monoclinic Li2PbGeTeS2Se (Cm)
functional: PBEsol
remark: doubtful: the cell and its end members may not have kept one structure
energy of mixing ΔE_mix (reference states: Li2PbGeS3Se and Li2PbGeTe3Se, both in space group Cm): 12.12 meV atom⁻¹